Calculated properties

With DFT (LDA), we obtain for LaCuSb (P6_3/mmc, hexagonal) a near-Fermi-level density of states (DOS, window half-width ≈ 0.4 eV) of 0.226 states/eV per atom.